Relaxed structures from a DFT study of interstitial O near the interface of amorphous Al2O3 on β-Ga2O3(-201)

They can include metastable forms and reference structures, such as a clean host or a free molecule. Learned potentials proposed many of the starting structures, and made any amorphous part.

A periodic cell (Al48Ga60O163, charge -2), relaxed in HSE06:
271
Lattice="10.5862 0 0 0.3246 10.5813 0 0 0 25.3893" pbc="T T T"
Al 0.456 9.922 0.006
Ga 5.967 8.673 0.111
Ga 3.686 6.619 0.238
Ga 7.81 0.144 0.406
Ga 9.864 2.232 0.35
Ga 1.705 4.211 0.46
O 3.389 4.828 0.831
O 5.457 6.922 0.753
O 0.42 5.499 1.043
O 7.633 9.046 0.968
O 9.585 0.447 1.147
O 0.984 2.641 1.05
O 8.413 6.123 1.136
O 4.769 9.947 1.068
O 6.654 1.447 1.235
O 6.196 4.018 1.18
O 3.899 1.901 1.256
O 2.615 7.681 1.26
O 10.502 8.472 1.263
O 1.833 10.409 1.272
O 8.78 3.378 1.368
Ga 6.453 5.862 2.018
Ga 8.706 8.002 2.141
Ga 3.221 9.268 2.125
Ga 2.071 1.586 2.207
Ga 4.36 3.739 2.153
Ga 1.048 7.182 2.237
Ga 5.058 0.823 2.493
Ga 7.254 2.887 2.524
Ga 9.376 4.933 2.463
Ga 10.855 10.096 2.598
O 2.745 3.2 3.137
O 4.933 5.323 3.121
O 7.129 7.345 3.107
O 3.263 0.345 3.226
O 9.912 6.71 3.221
O 7.677 4.645 3.338
O 5.535 2.508 3.396
O 2.088 6.016 3.407
O 4.296 8.168 3.38
O 1.488 8.813 3.375
O 9.282 9.408 3.402
O 6.521 10.184 3.363
O 0.634 1.062 3.454
O 8.375 1.717 3.529
O 10.542 3.901 3.507
Ga 3.785 6.495 3.975
Ga 5.995 8.519 3.97
Ga 7.819 0.066 4.104
Ga 1.66 4.35 4.066
Ga 10.021 2.25 4.154
Ga 3.121 0.484 5.093
Ga 9.775 6.899 5.103
Ga 7.614 4.766 5.208
Ga 1.375 8.934 5.226
O 4.878 0.736 5.368
Ga 5.516 2.465 5.477
O 9.336 5.216 5.633
O 7.263 3.057 5.668
O 0.88 7.254 5.7
O 3.064 9.379 5.697
O 7.674 0.123 5.908
O 1.569 4.484 5.923
O 3.692 6.569 5.872
O 5.865 8.624 5.851
O 10.817 10.156 5.948
O 2.126 1.69 6.015
O 10.008 2.424 5.964
O 4.312 3.753 6.011
O 6.448 5.922 5.979
O 8.628 8.015 5.974
Ga 6.205 10.38 6.776
Ga 10.385 4.162 6.905
Ga 4.083 8.325 6.938
Ga 0.497 1.151 6.98
Ga 2.76 3.217 7.048
Ga 4.907 5.319 6.99
Ga 1.934 6.232 6.955
Ga 7.073 7.457 6.984
Ga 9.228 9.619 6.953
Ga 8.025 2.111 7.238
O 6.102 1.604 7.272
O 9.329 0.784 7.919
O 8.86 3.737 7.902
O 2.51 7.799 7.945
O 4.688 9.892 7.906
O 0.984 2.934 8.003
O 3.136 5.035 8.004
O 0.383 5.697 7.975
O 5.274 7.121 7.983
O 7.411 9.261 7.969
O 1.554 0.08 8.209
O 10.257 8.54 8.203
O 5.943 4.299 8.265
O 8.076 6.422 8.273
O 3.783 2.223 8.353
Ga 3.258 0.525 8.749
Ga 9.785 6.856 8.77
Ga 1.359 8.995 8.754
Ga 5.615 2.54 8.853
Ga 7.636 4.704 8.857
O 7.479 2.091 9.144
Ga 8.967 1.08 9.828
Ga 7.31 9.393 9.831
Ga 0.762 3.067 9.853
Ga 2.991 5.152 9.871
Ga 5.162 7.252 9.851
O 0.196 1.401 10.347
O 2.455 3.502 10.447
O 6.842 7.713 10.425
O 8.981 9.883 10.375
O 4.673 5.593 10.463
O 5.833 0.016 10.638
O 3.085 0.64 10.627
O 3.994 8.446 10.624
O 1.226 9.122 10.622
O 10.207 4.253 10.696
O 7.504 4.864 10.731
O 1.836 6.359 10.672
O 9.667 7.015 10.652
O 5.311 2.766 10.752
O 8.298 1.903 11.406
Ga 1.27 0.344 11.575
Ga 10.038 8.817 11.621
Ga 4.599 10 11.634
Ga 3.524 2.433 11.659
Ga 0.265 5.805 11.685
Ga 7.879 6.653 11.693
Ga 2.427 7.912 11.658
Ga 6.444 1.516 11.766
Ga 8.701 3.728 11.847
Ga 5.698 4.529 11.752
O 1.953 1.841 12.616
O 8.505 8.204 12.638
O 10.622 10.38 12.593
O 4.099 3.987 12.695
O 6.305 6.115 12.699
O 2.831 9.642 12.662
O 4.678 1.191 12.763
O 9.101 5.481 12.822
O 0.659 7.587 12.774
O 6.881 3.405 12.871
O 1.298 4.747 12.894
O 5.635 8.93 12.861
O 3.433 6.892 12.971
O 7.339 0.439 13.079
O 9.751 2.782 13.132
Ga 9.084 1.061 13.17
Ga 0.899 3.057 13.468
Ga 2.966 5.198 13.475
Ga 5.134 7.288 13.474
Ga 7.33 9.302 13.462
Al 2.774 9.767 14.422
Al 4.659 1.236 14.557
Al 6.84 3.449 14.634
Al 9.114 5.525 14.639
Al 0.539 7.666 14.578
O 4.421 10.182 14.972
O 1.291 0.285 15.149
O 6.252 1.826 15.103
O 10.754 6.008 15.136
O 2.136 8.271 15.149
O 9.064 1.032 15.15
O 8.492 3.939 15.194
O 0.812 2.995 15.308
O 5.624 4.604 15.285
O 2.866 5.078 15.288
O 7.994 6.717 15.35
O 5.308 7.407 15.326
O 7.24 9.468 15.305
O 3.522 2.334 15.4
O 9.971 8.778 15.385
Al 1.864 1.733 16.045
Al 6.415 6.145 15.992
Al 7.341 0.687 16.075
Al 4.045 3.935 16.13
Al 10.495 10.399 16.099
Al 9.632 2.737 16.208
Al 5.543 9.072 16.182
Al 1.343 5.151 16.443
Al 8.453 8.327 16.434
Al 2.314 8.324 16.945
O 5.625 0.11 17.098
O 0.095 1.382 17.117
O 7.983 2.233 17.132
O 10.463 4.196 17.212
O 8.714 10.206 17.218
O 3.92 9.048 17.274
O 6.92 5.261 17.431
O 1.496 6.796 17.352
O 6.721 8.043 17.352
O 1.014 9.462 17.436
O 2.654 4.206 17.459
O 2.584 1.031 17.572
O 5.09 3.529 17.703
O 9.3 7.212 17.717
Al 4.071 0.134 17.933
Al 6.967 3.414 18.114
Al 1.04 0.415 18.276
Al 8.207 5.96 18.376
Al 3.809 4.13 18.75
Al 0.323 7.432 18.686
Al 7.789 0.575 18.778
Al 10.203 4.119 18.933
O 8.454 4.273 19.01
Al 6.625 8.286 19.115
O 6.612 1.931 19.195
O 10.693 5.76 19.568
O 2.102 7.915 19.64
O 4.35 0.457 19.681
O 4.17 5.574 19.684
O 7.479 6.825 19.733
O 4.921 8.356 19.718
O 7.549 9.652 19.681
O 1.155 0.183 19.949
O 9.139 0.7 19.866
O 0.451 2.889 19.873
O 10.302 8.596 19.92
O 3.475 2.955 20.024
Al 3.608 7.192 20.126
Al 5.205 2.077 20.296
Al 1.924 3.072 20.833
Al 1.226 9.116 20.845
Al 9.05 9.625 20.846
Al 4.41 9.724 20.803
Al 10.513 1.281 20.895
O 5.801 3.726 20.995
Al 0.316 5.825 21.314
Al 5.023 5.305 21.358
Al 7.984 6.504 21.4
O 1.656 4.662 21.681
O 9.229 5.24 21.838
O 4.095 6.875 21.805
O 2.915 9.438 21.77
O 8.646 8.039 21.918
O 10.593 10.25 21.901
O 5.394 1.483 21.988
O 1.566 1.826 21.962
O 0.904 7.32 22.005
O 6.405 6.244 22.076
O 5.549 9.331 22.078
O 9.485 2.212 22.226
O 8.143 10.562 22.296
Al 6.167 0.078 22.746
Al 5.606 3.138 22.791
O 4.287 4.418 22.785
Al 5.486 7.657 22.823
Al 8.881 3.731 22.904
Al 9.259 0.646 23.209
Al 2.643 4.754 23.18
O 7.192 3.7 23.512
Al 3.117 9.416 23.563
Al 1.742 1.712 23.686
Al 0.991 7.367 23.735
Al 8.632 8.284 23.67
O 6.92 7.963 23.971
O 3.071 0.536 24.107
O 2.062 3.401 24.152
O 2.213 6.136 24.209
O 9.875 7.03 24.224
O 4.283 8.172 24.175
O 1.535 8.95 24.242
O 0.237 1.017 24.34
O 5.282 2.41 24.424
O 9.762 4.147 24.386
O 9.426 9.718 24.368
O 6.225 10.498 24.495
O 8.268 1.654 24.655
Al 4.517 0.953 25.18
Al 6.829 2.868 25.189
Al 9.605 5.644 25.285

A periodic cell (Al48Ga60O163, charge -2), relaxed in HSE06:
271
Lattice="10.5862 0 0 0.3246 10.5813 0 0 0 25.3893" pbc="T T T"
Al 0.466 9.927 0.005
Ga 5.972 8.671 0.114
Ga 3.69 6.63 0.225
Ga 9.872 2.241 0.345
Ga 7.828 0.142 0.405
Ga 1.7 4.217 0.444
O 3.391 4.831 0.803
O 5.461 6.921 0.755
O 0.997 2.638 1.036
O 0.433 5.512 1.03
O 7.631 9.054 0.981
O 9.596 0.454 1.147
O 4.776 9.941 1.075
O 6.66 1.436 1.239
O 3.898 1.893 1.231
O 6.201 4.013 1.172
O 8.408 6.112 1.152
O 2.621 7.683 1.259
O 10.51 8.486 1.263
O 1.854 10.409 1.272
O 8.785 3.382 1.366
Ga 6.45 5.865 2.031
Ga 4.354 3.745 2.1
Ga 8.706 8.006 2.147
Ga 3.222 9.261 2.149
Ga 2.085 1.578 2.199
Ga 1.054 7.174 2.224
Ga 5.07 0.786 2.435
Ga 7.272 2.888 2.506
Ga 9.357 4.938 2.501
Ga 10.86 10.085 2.594
O 2.763 3.195 3.121
O 4.928 5.31 3.11
O 7.13 7.348 3.11
O 3.301 0.352 3.25
O 9.919 6.725 3.2
O 5.516 2.505 3.342
O 0.65 1.046 3.438
O 7.671 4.61 3.38
O 2.095 6.011 3.395
O 4.306 8.158 3.383
O 1.5 8.816 3.378
O 9.28 9.415 3.404
O 6.495 10.202 3.419
O 8.367 1.72 3.539
O 10.567 3.88 3.458
Ga 1.669 4.343 4.045
Ga 3.788 6.487 3.979
Ga 6.001 8.511 3.997
Ga 7.817 0.068 4.124
Ga 10.038 2.237 4.121
Ga 3.166 0.493 5.12
Ga 9.782 6.915 5.085
Ga 1.387 8.95 5.234
Ga 5.428 2.566 5.257
Ga 7.65 4.701 5.293
O 4.895 0.846 5.529
O 9.39 5.202 5.515
O 7.146 2.993 5.707
O 0.89 7.264 5.684
O 3.083 9.389 5.695
O 7.674 0.096 5.921
O 10.038 2.399 5.921
O 1.578 4.482 5.901
O 3.697 6.574 5.871
O 5.864 8.623 5.869
O 2.132 1.692 6.009
O 4.282 3.788 5.974
O 6.467 5.896 5.985
O 8.63 7.986 5.99
O 10.812 10.148 5.98
Ga 10.419 4.168 6.836
Ga 6.227 10.355 6.828
Ga 4.09 8.317 6.941
Ga 0.494 1.156 6.975
Ga 2.761 3.216 7.043
Ga 4.916 5.317 7.002
Ga 1.934 6.241 6.952
Ga 7.092 7.404 7.03
Ga 9.213 9.6 6.973
Ga 8.013 2.123 7.258
O 8.795 3.835 7.619
O 6.308 1.355 7.669
O 0.377 5.697 7.947
O 2.503 7.804 7.938
O 4.677 9.863 7.927
O 9.283 0.819 7.952
O 0.966 2.936 7.993
O 3.125 5.032 7.998
O 5.269 7.104 7.988
O 7.43 9.177 7.986
O 1.544 0.09 8.213
O 10.247 8.526 8.215
O 3.803 2.214 8.311
O 5.915 4.293 8.263
O 8.059 6.347 8.323
Ga 3.263 0.526 8.739
Ga 9.761 6.829 8.766
Ga 1.35 8.997 8.75
Ga 5.615 2.556 8.891
Ga 7.662 4.546 8.9
O 7.643 2.539 9.25
Ga 8.972 1.152 9.847
Ga 0.77 3.08 9.847
Ga 7.319 9.392 9.839
Ga 2.993 5.157 9.868
Ga 5.17 7.245 9.855
O 0.2 1.422 10.36
O 2.463 3.501 10.434
O 6.834 7.725 10.449
O 8.981 9.928 10.365
O 4.67 5.593 10.474
O 3.091 0.643 10.622
O 3.994 8.439 10.627
O 1.225 9.129 10.619
O 5.85 0.024 10.653
O 10.183 4.256 10.668
O 1.831 6.356 10.668
O 9.668 7.025 10.653
O 5.306 2.753 10.767
O 7.493 4.89 10.78
O 8.281 1.867 11.447
Ga 1.27 0.344 11.576
Ga 10.031 8.826 11.605
Ga 4.601 9.993 11.625
Ga 3.52 2.432 11.662
Ga 0.252 5.809 11.683
Ga 7.872 6.649 11.697
Ga 2.42 7.911 11.657
Ga 6.426 1.512 11.821
Ga 8.683 3.722 11.848
Ga 5.699 4.538 11.767
O 1.951 1.842 12.617
O 8.504 8.208 12.632
O 10.621 10.379 12.593
O 4.093 3.987 12.696
O 6.299 6.117 12.73
O 2.829 9.645 12.66
O 4.67 1.19 12.778
O 9.108 5.479 12.829
O 0.659 7.588 12.771
O 6.865 3.388 12.886
O 1.29 4.741 12.88
O 5.623 8.931 12.871
O 3.422 6.892 12.975
O 7.326 0.432 13.125
O 9.743 2.781 13.126
Ga 9.078 1.052 13.176
Ga 0.89 3.055 13.466
Ga 2.954 5.196 13.47
Ga 5.12 7.289 13.484
Ga 7.323 9.288 13.469
Al 2.77 9.764 14.42
Al 4.652 1.231 14.571
Al 6.834 3.445 14.648
Al 9.112 5.521 14.643
Al 0.535 7.666 14.573
O 4.414 10.178 14.983
O 6.243 1.826 15.122
O 10.753 6.007 15.137
O 2.133 8.27 15.148
O 1.286 0.28 15.151
O 9.063 1.032 15.157
O 8.487 3.936 15.199
O 0.804 2.987 15.305
O 5.616 4.601 15.292
O 2.857 5.071 15.284
O 5.298 7.403 15.336
O 7.235 9.455 15.314
O 3.514 2.332 15.406
O 7.991 6.712 15.354
O 9.968 8.774 15.385
Al 1.857 1.728 16.046
Al 6.41 6.142 15.995
Al 7.339 0.679 16.075
Al 4.039 3.933 16.13
Al 10.492 10.394 16.102
Al 9.629 2.731 16.208
Al 5.539 9.065 16.19
Al 1.34 5.153 16.444
Al 8.449 8.322 16.434
Al 2.312 8.322 16.942
O 5.623 0.101 17.106
O 0.094 1.378 17.12
O 7.983 2.227 17.14
O 10.462 4.194 17.211
O 8.714 10.201 17.219
O 3.915 9.042 17.281
O 6.917 5.256 17.433
O 1.494 6.794 17.353
O 6.718 8.035 17.358
O 1.01 9.456 17.439
O 2.654 4.211 17.461
O 2.581 1.028 17.573
O 5.087 3.524 17.706
O 9.298 7.209 17.719
Al 4.067 0.13 17.935
Al 6.965 3.411 18.116
Al 1.039 0.409 18.276
Al 8.203 5.959 18.377
Al 0.32 7.432 18.684
Al 7.789 0.576 18.775
Al 3.81 4.13 18.75
Al 10.201 4.118 18.93
O 8.453 4.272 19.012
Al 6.624 8.285 19.118
O 6.61 1.929 19.197
O 10.69 5.759 19.567
O 2.099 7.91 19.645
O 4.345 0.456 19.683
O 4.172 5.575 19.684
O 7.478 6.824 19.736
O 4.92 8.354 19.721
O 7.548 9.652 19.682
O 1.153 0.178 19.949
O 9.137 0.698 19.867
O 0.449 2.887 19.871
O 10.299 8.593 19.921
O 3.475 2.955 20.025
Al 3.607 7.191 20.126
Al 5.201 2.075 20.292
Al 1.922 3.072 20.828
Al 1.223 9.112 20.845
Al 9.049 9.624 20.844
Al 4.407 9.722 20.803
Al 10.513 1.279 20.892
O 5.803 3.726 20.99
Al 0.317 5.826 21.31
Al 5.026 5.306 21.355
Al 7.985 6.503 21.4
O 1.658 4.664 21.674
O 9.233 5.24 21.841
O 4.096 6.874 21.806
O 2.912 9.433 21.769
O 8.645 8.039 21.92
O 10.591 10.248 21.902
O 5.394 1.483 21.985
O 1.564 1.824 21.956
O 0.896 7.32 22.008
O 6.407 6.244 22.079
O 5.546 9.329 22.08
O 9.487 2.211 22.226
O 8.143 10.561 22.297
Al 6.166 0.077 22.743
Al 5.61 3.14 22.781
O 4.291 4.419 22.782
Al 5.487 7.655 22.823
Al 8.887 3.731 22.902
Al 9.261 0.644 23.205
Al 2.646 4.758 23.172
O 7.197 3.7 23.506
Al 3.113 9.409 23.558
Al 1.739 1.713 23.678
Al 0.983 7.363 23.738
Al 8.632 8.282 23.671
O 6.921 7.964 23.975
O 3.067 0.532 24.095
O 2.062 3.403 24.139
O 2.213 6.138 24.201
O 9.867 7.026 24.233
O 4.281 8.167 24.177
O 1.533 8.947 24.241
O 0.239 1.015 24.336
O 5.287 2.413 24.416
O 9.764 4.141 24.392
O 9.423 9.719 24.372
O 6.216 10.496 24.491
O 8.269 1.656 24.657
Al 4.511 0.957 25.152
Al 6.835 2.869 25.176
Al 9.603 5.637 25.298

A periodic cell (Al48Ga60O163, charge +2), relaxed in HSE06:
271
Lattice="10.5862 0 0 0.3246 10.5813 0 0 0 25.3893" pbc="T T T"
Al 0.461 9.928 0.018
Ga 5.965 8.676 0.107
Ga 3.672 6.65 0.206
Ga 9.873 2.247 0.339
Ga 7.828 0.137 0.41
Ga 1.684 4.228 0.424
O 3.368 4.849 0.811
O 5.439 6.937 0.766
O 7.598 9.072 1.022
O 0.981 2.665 1.07
O 6.202 4.007 1.14
O 0.395 5.506 1.06
O 8.385 6.12 1.148
O 4.76 9.947 1.091
O 9.584 0.463 1.169
O 6.646 1.425 1.246
O 3.881 1.905 1.22
O 2.606 7.681 1.276
O 10.478 8.485 1.303
O 1.839 10.422 1.306
O 8.809 3.372 1.403
Ga 6.447 5.875 1.989
Ga 4.333 3.752 2.057
Ga 3.207 9.273 2.132
Ga 2.068 1.594 2.211
Ga 1.027 7.181 2.22
Ga 8.682 8.017 2.166
Ga 5.061 0.787 2.389
Ga 7.261 2.889 2.453
Ga 9.366 4.937 2.455
Ga 10.831 10.103 2.609
O 2.755 3.202 3.146
O 4.929 5.303 3.102
O 7.109 7.352 3.131
O 9.879 6.704 3.242
O 3.307 0.383 3.275
O 5.497 2.519 3.313
O 7.654 4.626 3.341
O 2.053 6.03 3.415
O 4.27 8.191 3.401
O 1.469 8.826 3.39
O 9.247 9.441 3.444
O 0.613 1.069 3.475
O 6.439 10.259 3.499
O 8.303 1.768 3.602
O 10.498 3.926 3.563
Ga 3.769 6.494 3.903
Ga 1.64 4.351 4.025
Ga 5.975 8.534 3.968
Ga 7.782 0.096 4.129
Ga 9.994 2.257 4.122
Ga 3.178 0.517 5.118
Ga 9.737 6.867 5.099
Ga 5.367 2.639 5.156
Ga 7.545 4.754 5.175
Ga 1.357 8.954 5.215
O 4.869 0.965 5.712
O 9.237 5.205 5.729
O 0.818 7.287 5.73
O 3.033 9.443 5.737
O 7.046 3.085 5.762
O 3.648 6.605 5.827
O 4.222 3.824 5.939
O 1.47 4.48 5.898
O 6.403 5.941 5.941
O 8.603 8.033 5.944
O 5.851 8.707 5.86
O 7.673 0.248 5.98
O 2.046 1.697 5.951
O 9.853 2.38 5.983
O 10.778 10.152 5.99
Ga 2.653 3.247 6.915
Ga 4.825 5.389 6.891
Ga 1.876 6.235 6.897
Ga 7.037 7.48 6.91
Ga 4.075 8.349 6.876
Ga 6.236 10.467 6.928
Ga 0.488 1.124 6.955
Ga 8.094 2.009 6.976
Ga 10.274 4.136 6.952
Ga 9.217 9.57 6.957
O 3.062 5.027 7.925
O 5.256 7.147 7.917
O 2.508 7.773 7.943
O 4.695 9.879 7.949
O 9.287 0.778 8.001
O 6.533 1.431 7.999
O 0.904 2.9 7.961
O 8.721 3.548 8.02
O 0.337 5.653 7.99
O 7.442 9.21 7.951
O 1.503 0.07 8.229
O 3.671 2.192 8.194
O 5.849 4.347 8.22
O 8.056 6.421 8.229
O 10.234 8.527 8.24
Ga 3.217 0.491 8.715
Ga 5.362 2.648 8.683
Ga 7.556 4.748 8.742
Ga 9.762 6.837 8.771
Ga 1.359 8.955 8.752
Ga 5.102 7.358 9.744
Ga 9.167 0.924 9.835
Ga 0.808 3.044 9.796
Ga 2.849 5.22 9.75
Ga 7.346 9.298 9.789
O 4.542 5.695 10.285
O 0.25 1.412 10.419
O 2.483 3.524 10.381
O 6.805 7.655 10.393
O 8.968 9.849 10.428
O 6.112 10.474 10.518
O 3.088 0.658 10.592
O 5.291 2.773 10.585
O 10.267 4.289 10.573
O 1.765 6.393 10.645
O 3.936 8.474 10.594
O 1.204 9.126 10.63
O 8.012 2.123 10.723
O 7.423 4.792 10.679
O 9.609 7.004 10.654
Ga 6.411 1.362 11.434
Ga 5.572 4.671 11.38
Ga 8.802 3.701 11.539
Ga 1.294 0.302 11.616
Ga 3.491 2.382 11.568
Ga 4.568 9.965 11.621
Ga 0.245 5.83 11.691
Ga 7.862 6.661 11.706
Ga 2.408 7.906 11.656
Ga 10.039 8.776 11.656
O 4.694 1.157 12.65
O 1.953 1.851 12.593
O 4.148 4.029 12.562
O 6.251 6.033 12.588
O 10.626 10.35 12.609
O 9.108 5.44 12.747
O 8.472 8.213 12.651
O 2.831 9.64 12.658
O 7.412 0.516 12.833
O 1.297 4.696 12.83
O 0.65 7.58 12.78
O 5.648 8.906 12.812
O 9.647 2.651 12.858
O 3.446 6.857 12.917
O 5.987 3.143 13.028
Ga 9.132 0.952 13.358
Ga 0.797 3.024 13.387
Ga 7.313 9.388 13.416
O 7.013 3.67 13.46
Ga 2.934 5.195 13.476
Ga 5.154 7.254 13.451
Al 2.79 9.776 14.434
Al 4.689 1.266 14.487
Al 9.164 5.557 14.593
Al 0.56 7.698 14.605
O 4.45 10.209 14.913
O 1.297 0.296 15.13
O 6.281 1.748 15.092
O 0.214 6.029 15.102
O 9.044 1 15.193
O 0.791 2.936 15.214
O 8.73 3.964 15.192
O 2.157 8.284 15.15
O 2.893 5.063 15.265
O 8.013 6.708 15.323
O 5.324 7.402 15.282
O 7.251 9.486 15.262
O 3.562 2.364 15.35
O 9.974 8.795 15.413
Al 7.043 3.361 15.475
O 5.689 4.588 15.461
Al 1.917 1.734 15.984
Al 7.24 0.607 16.145
Al 6.444 6.224 16.102
Al 5.519 9.07 16.147
Al 9.777 2.835 16.235
Al 4.079 3.944 16.171
Al 10.483 10.412 16.176
Al 8.482 8.25 16.411
Al 1.409 5.216 16.472
O 7.814 2.499 16.919
Al 2.31 8.367 16.964
O 5.629 0.07 17.088
O 0.062 1.428 17.136
O 10.587 4.209 17.236
O 3.926 9.068 17.23
O 1.505 6.831 17.342
O 6.715 7.97 17.304
O 8.681 10.28 17.276
O 1.026 9.53 17.433
O 2.596 1.065 17.539
O 2.733 4.248 17.451
O 7.028 5.237 17.459
O 9.33 7.203 17.715
O 5.142 3.486 17.788
Al 4.07 0.135 17.924
Al 1.055 0.485 18.299
Al 6.987 3.427 18.291
Al 8.316 5.913 18.428
Al 0.356 7.416 18.726
Al 3.839 4.111 18.792
Al 7.785 0.423 18.913
Al 10.285 4.084 18.961
O 8.534 4.205 19.039
Al 6.62 8.19 19.118
O 6.691 1.844 19.189
O 10.695 5.745 19.573
O 2.104 7.896 19.616
O 4.373 0.429 19.659
O 4.183 5.57 19.684
O 7.507 6.756 19.742
O 4.918 8.32 19.694
O 7.551 9.53 19.729
O 9.158 0.63 19.918
O 0.502 2.825 19.857
O 10.316 8.566 19.938
O 1.177 0.159 19.954
O 3.486 2.913 20.027
Al 3.6 7.172 20.143
Al 5.223 2.036 20.266
Al 4.428 9.695 20.793
Al 10.54 1.235 20.932
Al 1.949 3.034 20.855
O 5.833 3.708 20.905
Al 1.247 9.095 20.856
Al 9.083 9.548 20.914
Al 5.043 5.289 21.339
Al 0.328 5.805 21.332
Al 7.997 6.466 21.429
O 1.665 4.636 21.669
O 9.25 5.209 21.848
O 4.1 6.849 21.814
O 2.93 9.403 21.756
O 8.67 7.995 21.945
O 10.62 10.205 21.938
O 5.431 1.457 21.954
O 1.565 1.788 21.972
O 0.925 7.302 22.005
O 6.411 6.221 22.084
O 5.559 9.301 22.072
O 9.499 2.179 22.235
O 8.158 10.51 22.322
Al 6.173 0.047 22.745
Al 5.62 3.109 22.742
O 4.295 4.366 22.724
Al 5.49 7.634 22.83
Al 8.898 3.702 22.902
Al 9.264 0.626 23.224
Al 2.664 4.742 23.163
O 7.195 3.677 23.469
Al 3.108 9.397 23.552
Al 1.736 1.703 23.694
Al 0.989 7.356 23.737
Al 8.633 8.274 23.69
O 6.922 7.953 23.987
O 3.055 0.517 24.095
O 2.065 3.395 24.142
O 2.211 6.117 24.205
O 9.876 7.022 24.24
O 4.274 8.155 24.182
O 1.532 8.938 24.26
O 0.234 1.012 24.363
O 5.273 2.401 24.385
O 9.749 4.122 24.412
O 9.416 9.712 24.407
O 6.197 10.485 24.493
O 8.258 1.656 24.668
Al 4.491 0.961 25.129
Al 6.816 2.862 25.13
Al 9.582 5.638 25.288
